Calculated properties

PbSbAsO6 (space group P312)
functional: PBE0
remark: doubtful: it includes the strain energy of another functional's geometry
E_mix (ref. PbAs2O6 and PbSb2O6, both P-31m): 14.74 meV/atom